PBE0-D3(BJ)//ωB97X-D3(BJ) gives the gas-phase dissociation MgH(vinyl) → Mg(vinyl) + H (remark: not checked against measurements) a dissociation energy at 0 K of 2.77 eV.

r2SCAN+rVV10 on rescaled r2SCAN geometries predicts that vacancy-trapped oxygen in cubic platinum (Fm-3m) (vacancy creation plus O insertion from an O2 gas reservoir, O–Pt coordination number 3) (remark: not checked against measurements; run without spin, though r2SCAN would give the crystal moments) has a solution energy E_sol excluding zero-point energy of 1.11 eV and a solution energy E_sol with r²SCAN ZPE of 1.14 eV.

DFT (LDA) gives La-doped wurtzite GaN with La on 8.33% of cation sites (fully relaxed Ga44La4N48 supercell, one special quasi-random structure) (remark: not checked against measurements) a static relative permittivity εr normal to c at constant strain of 11.38 and a static k value along c at fixed strain of 12.72.

rev-vdW-DF2 predicts that the C(CH2CH3)CH2CHCHCHCH ring adsorbed on Ru(0001) has a shortest C–Ru bond length between adsorbate and surface of 2.13 Å and a maximum C–C bond distance in the adsorbate of 1.52 Å.

r2SCAN+rVV10 predicts that isolated Na atom on defective free-standing ML 1T-PtSe2 (one V_Se, upper Se sublayer) (at its adsorption site for approach from above, sheet supercell of 47 atoms) has an E_HOMO vs. vacuum level on the side with the atom of -4.69 eV and a lowest unoccupied molecular orbital (LUMO) energy with respect to the vacuum on the atom's side of the sheet of -4.35 eV.

PBEsol on HSE06 geometries predicts that a gallium vacancy paired with an oxygen-for-nitrogen substitution in wurtzite gallium nitride (P6_3mc) (charge -1, spin 1/2, about C1 symmetry, nucleus: Ga with 4 N at 1.92 to 1.96 Å, 1.92 Å from the atom with the most spin) (remark: the isotropic part lacks core polarization) has an isotropic hyperfine parameter a(⁶⁹Ga) of -76.3 MHz and a Ga-69 dipolar hyperfine constant A_dip (A∥ = A_iso + 2A_dip) of 1.31 MHz.

RPBE on r2SCAN geometries gives gold diffusion by exchange with a vacancy in orthorhombic nickel monosilicide (Pnma) (replacing silicon, paired with a vacancy on the Si sublattice, b shortest and c longest axis, rich limits from elemental solids or vacancy formation energy falling to zero, secondary compounds ignored) (remark: the same calculation in r2SCAN missed its lab check; diffusion in real samples may be far faster) an activation energy of diffusion with equilibrium vacancies, Ni-rich of 1.90 eV and an activation energy of diffusion with equilibrium vacancies, Si-rich of 2.83 eV.

RPBE gives diffusion of the Si self-interstitial along the coincidence interface of Si-terminated CoSi2(111) with Ti(0001) (matched at 7:12 surface cells, rotated by 10.9°, Ti strained by -2.2% and -2.2%) (remark: the same calculation in r2SCAN missed its lab check; an idealized interface; may depend on the cell's width; metastable, as the host can rebuild around the defect; the defect probably lies lower away from the interface; not relaxed in its magnetic state; the defect's lowest form includes an antisite, and might come apart; the interface was relaxed in a higher electronic state) a defect segregation energy with respect to bulk CoSi2 (negative = bound) of -1.37 eV.

collision-limit rate theory on r2SCAN-D4//ωB97X-D3(BJ) gives the CoH(tmeda)Cl + BH2Cl product channel of the gas-phase Co(tmeda)Cl2 + BH3 reaction (tmeda: tetramethylethylenediamine) (remark: not checked against measurements; no saddle was found, and the real rate may be far lower) a log10 of an upper limit on the rate constant (cm³ molecule⁻¹ s⁻¹) at 100 °C in the high-pressure limit of -18.8, a log10 of an upper limit on the rate constant (cm³ molecule⁻¹ s⁻¹) at 200 °C in the high-pressure limit of -16.5, a log10 of an upper limit on the rate constant (cm³ molecule⁻¹ s⁻¹) at 300 °C in the high-pressure limit of -14.9 and a log10 of an upper limit on the rate constant (cm³ molecule⁻¹ s⁻¹) at 400 °C in the high-pressure limit of -13.8.

r2SCAN+rVV10 predicts that SiH4 adsorbed on bare GaSb(110) (coverage 0.63 per nm², intact) has an E_def,surf of 0.02 eV, an adsorbate preparation energy of 0.01 eV, an interaction energy (E_int) of the distorted fragments, adsorbate and surface of -0.36 eV, a non-local dispersion part of the adsorption energy of -0.15 eV, a ΔZPVE upon adsorption of 0.03 eV and a highest-frequency harmonic mode of the adsorbate of 2261 cm-1.

rev-vdW-DF2//r2SCAN+rVV10 predicts that tetrakis(ethylmethylamido)hafnium adsorbed on a full inhibitor layer of butanal (bound by butanal → C4H7O* + ½ H2; 4.0 per nm²) on W(110) (clean surface) (surface cell area 1.48 nm²) (remark: not checked against measurements) has an adsorption energy of the intact molecule, negative when bound of -0.58 eV.

transition-state theory on HSE06-D3(BJ)//r2SCAN+rVV10 gives the etch step (*O)SiF3 + CF2(g) → SiF3-CF2-*O (CF2 inserting into the Si-O back bond; once the site has reacted with 1 HF) on (0001) face of alpha-quartz SiO2 bearing 9.7 fluorine atoms per square nanometer (cell area 1.44 nm²) (remark: r2SCAN+rVV10 missed its lab check on barriers) a log10(r/s⁻¹) for barrier crossing per vacant site from the gas at 1 Torr and 25 °C of -19.3, a log10(r/s⁻¹) for barrier crossing per vacant site from the gas at 1 Torr and 250 °C of -10.9, a log10(r/s⁻¹) for barrier crossing per vacant site from the gas at 1 Torr and 600 °C of -6.3, a log10 of the rate constant in s⁻¹ for reaction from the adsorbed state at 25 °C of -11.8 and a log10 of the rate constant in s⁻¹ for reaction from the adsorbed state at 250 °C of -2.5.

DFT-r2SCAN gives an In atom (with a share of the trapped electrons; neighbours O at 2.07, 2.22, 2.32, 2.58 and 2.60 Å; nearest metal Ga at 2.69 Å; 1.82 Å from the defect) at an O vacancy (charge 0; the missing O was bonded to 2 In and 1 Ga; nearest metals Ga at 1.2 Å, In at 1.8 Å, In at 2.6 Å, Ga at 3.3 Å and Zn at 3.6 Å) in a-InGaZnO4 at a low density of 5.53 g/cm³ (remark: such values missed their lab check, which had only other elements; a learned potential made the glass) a C_Q (e²qQ/h) of ¹¹⁵In of -376 MHz and an electric-field-gradient (EFG) asymmetry η of 0.67.

r2SCAN+rVV10 gives a perovskite-type SrTiO3/LaScO3 superlattice with (110) interfaces (layer thicknesses of 1 and 1 cation planes, no external stress, P21 phase, pseudocubic a ≤ b) (remark: not checked against measurements) an a of 3.970 Å, a b of 3.976 Å, a lattice parameter c of 3.975 Å, a V/f.u. of 62.76 Å^3, an average inter-octahedral bond angle at the shared anions of 157.8 deg and a maximum angular distortion of the unit cell from 90° of 0.8 deg.

ωB97M-V/SMD//B3LYP-D4 gives the aqueous cleavage of the Si-N bond of Si(OSi(OH)3)(OH)2-NHSiH3 (a cluster model of nitride with silica on it) by water (extra explicit H2O: 3, medium: pure water, mechanism: associative) (remark: this method missed its lab check; ωB97M-V's Si-N barriers are far below those from measured etch rates) a ΔG‡(25 °C, largest rise from reactants or any earlier minimum) of 74.3 kJ mol⁻¹ and a lg(k/s⁻¹) per bond from Eyring theory in pure H2O at 25 °C of -0.2.

rev-vdW-DF2 predicts that As substituting for one Rh atom 2.2 Å beneath the stepped Rh(211) surface has a z(As) − z(top atoms of clean surface) of -2.22 Å, an As displacement from the ideal lattice site of 0.04 Å, a distance between As and the closest Rh atom of 2.55 Å, a net charge on arsenic (Bader partitioning) of 0.27 e and a maximum host-atom displacement Δr_max of 0.05 Å.

transition-state theory with Eckart tunneling on PW6B95-D3(BJ)//ωB97X-D3(BJ) predicts that the gas-phase protolysis Ir(C2H4)2Cp + HI → Ir(C2H4)2I + CpH (remark: the same calculation in ωB97M-V missed its lab check on rates) has a log10(k∞/cm³ molecule⁻¹ s⁻¹) at 100 °C of -27.5, a log10(k∞/cm³ molecule⁻¹ s⁻¹) at 200 °C of -24.6, a log10(k∞/cm³ molecule⁻¹ s⁻¹) at 300 °C of -22.8 and a log10(k∞/cm³ molecule⁻¹ s⁻¹) at 400 °C of -21.4.

PBEsol ΔSCF on r2SCAN+rVV10 geometries gives a C atom (bonded to H, 2 C and Zr; one of 5 alike) of intact adsorbed ZrCp(NMe2)3 on p(2×2) asymmetric-dimer reconstruction of clean Si(100) (θ = 0.85 nm⁻²) (remark: its lab check passed, but had no case like this; partly dissociated, with a bond stretched by over 18%; less sure, as electrons probably drifted into a level that the hole pulls down) a C 1s binding energy (referenced to the vacuum level of the adsorbate-free surface, calibrated to one measured line) of 290.28 eV.

DFT-r2SCAN predicts that a Zn atom (bonded to 4 O; 2.45 Å from the defect) at interstitial H (charge +1; as a hydroxyl; nearest metals Ga at 2.4 Å, Zn at 2.5 Å, Ga at 2.7 Å, Ga at 2.8 Å and Zn at 2.8 Å) in amorphous Ga-Zn-O with Ga:Zn = 2:1 (remark: such values missed their lab check; a learned potential made the glass) has a ⁶⁷Zn C_Q of 19.5 MHz and an electric-field-gradient (EFG) asymmetry η of 0.75.

rev-vdW-DF2 predicts that solid Ga(C7H9N)Cl2H (C7H9N has SMILES Cc1cncc(C)c1) (molecular crystal, space group P21/c, Z = 4 in the primitive cell) (remark: this method missed its lab check on differences between like compounds; melting and decomposition are ignored; this method overstates metal-organics' vapor pressures, on average over tenfold; this functional's sublimation energies depend on the pseudopotentials) has a vapour pressure at 25 °C expressed as log₁₀(p/Pa) of -3.4, a vapour pressure at 100 °C expressed as log₁₀(p/Pa) of 0.6, a vapour pressure at 150 °C expressed as log₁₀(p/Pa) of 2.4, a vapour pressure at 200 °C expressed as log₁₀(p/Pa) of 3.9 and an equilibrium sublimation temperature at p = 1 Torr of 414 K.

PBE0-D3(BJ)//ωB97X-D3(BJ) gives the gas-phase ion-pair formation e⁻ + TiCl(NMe2) → Ti(NMe2)⁺ + Cl⁻ + e⁻ (remark: not checked against measurements) a minimum energy thermochemically required for the reaction at 0 K of 7.45 eV.

DFT-PBEsol predicts that Al migration by the vacancy mechanism in fluorite-type CoSi2 (Fm-3m) (path: the lowest for long-range travel, on Co's site, paired with a vacancy of Co) (remark: a rival form or path lies close; not checked against measurements) has a migration barrier at a hydrostatic volumetric strain of -1.5% of 2.972 eV, a migration barrier at a hydrostatic volumetric strain of +1.5% of 2.814 eV, a migration energy at -2% biaxial strain in the (001) plane for the most favorable orientation of 2.834 eV, a migration energy at +2% biaxial strain in the (001) plane for the most favorable orientation of 2.699 eV, an Em under [100] uniaxial stress at -1% strain (most favourable orientation) of 2.876 eV and an Em under [100] uniaxial stress at +1% strain (most favourable orientation) of 2.846 eV.

ωB97M-V//r2SCAN+rVV10 gives HCl on non-hydrogen-terminated diamond(100)(2×1) with symmetric dimer rows (non-dissociative adsorption, θ = 0.99 nm⁻²) (remark: the same calculation in r2SCAN+rVV10 missed its lab check; at best metastable, as a reacted form is lower in r2SCAN+rVV10) a binding energy to the surface (negative if bound) of -0.17 eV.

transition-state theory on rev-vdW-DF2//r2SCAN+rVV10 gives pyrrole adsorbed on Cu(111) (clean surface) (surface cell area 0.88 nm²) (remark: this method missed its lab check on desorption) an Arrhenius activation energy Ea,des for desorption of the intact molecule, T = 250 °C of 0.54 eV, a lg(k_des/s⁻¹), molecular desorption, T = 150 °C of 9.5, a lg(k_des/s⁻¹), molecular desorption, T = 250 °C of 10.7, a lg(k_des/s⁻¹), molecular desorption, T = 350 °C of 11.5 and a lg(k_des/s⁻¹), molecular desorption, T = 450 °C of 12.1.

B2GP-PLYP-D3(BJ)//ωB97X-D3(BJ) predicts that electron-impact ion-pair formation from gas-phase HfCl(NH2)2 giving Hf(NH2)2⁺ and Cl⁻ (remark: not checked against measurements) has a minimum energy thermochemically required for the reaction at 0 K of 7.96 eV.

DFT-r2SCAN predicts that a tantalum-for-beryllium substitution in bromellite (beryllium oxide) has a shortest Ta–O bond length, q = +3 of 1.85 Å, a displacement of Ta from the lattice site in charge state +3 of 0.20 Å, a shortest Ta–O bond length, q = +2 of 1.86 Å, a displacement of Ta from the lattice site in charge state +2 of 0.27 Å, a shortest Ta–O bond length, q = +1 of 1.96 Å and a displacement of Ta from the lattice site in charge state +1 of 0.23 Å.

scalar-relativistic r2SCAN predicts that an isolated pair of neutral K and Ga atoms (lowest electronic state found, spin-unrestricted) has a ⟨S²⟩ at 0.5 Å of 2.01, a ⟨S²⟩ at 0.6 Å of 2.01, a ⟨S²⟩ at 0.7 Å of 2.01, a ⟨S²⟩ at 0.8 Å of 2.01, a ⟨S²⟩ at 0.9 Å of 2.01 and a ⟨S²⟩ at 1 Å of 2.01.

TASK predicts that an N dangling bond (backed by two Si) near the interface of Si3N4 on Si(001) (1.4 Å into the amorphous Si3N4 from interface 2) (remark: one site in one model; one charge is only metastable; the glass itself may hold the carrier; the same calculation in HSE06 missed its lab check) has an ε(0/-1) − E_VBM, Si of -0.77 eV.

CCSD(T)//ωB97X-D3(BJ) predicts that the gas-phase dissociative ionization e⁻ + BMe(NMe2) → B(NMe2)⁺ + CH3 + 2 e⁻ (remark: not checked against measurements) has a minimum energy thermochemically required for the reaction at 0 K of 11.23 eV.

HSE06 on r2SCAN+rVV10 geometries predicts that an unsupported (001) nanosheet comprising 4 cationic layers of m-Hf0.5Zr0.5O2 (P21/c) (alternate-plane Hf/Zr ordering, with in-plane lattice relaxation, areas of the bulk-truncated slab, bare surfaces) (remark: not checked against measurements; the film left that phase as it relaxed, and what it became depends on the search) has a surface excess energy per unit area relative to the parent crystal, averaged over both sides of 0.933 J/m^2, an energy above the bulk monoclinic (P21/c) polymorph of 387.5 meV per cation and an abs. face-to-face vacuum-level offset of 0.00 eV.

r2SCAN+rVV10 gives Hf(NEtMe)4 adsorbed on amorphous HfO2 with 6.7 OH per nm² (non-dissociative adsorption, θ = 0.42 nm⁻²) (remark: not checked against measurements; partly dissociated, with a bond stretched by over 18%; one small patch, and a learned potential made the glass; at best metastable, as a reacted form is lower in r2SCAN+rVV10) a binding energy to the surface (negative if bound) of -1.95 eV.

r2SCAN + a Boltzmann-Landauer line model gives a polycrystalline θ-CuAl2 interconnect line with a 1 nm nonconducting liner (trench twice as deep as wide, 295 K, diffuse walls, grain length three times the conductor's width) (remark: not checked against measurements; some of the line model's inputs missed their lab checks; the grain boundaries' resistance may not be converged) a R_line per unit length at trench CD = 12 nm of 609 Ω/μm.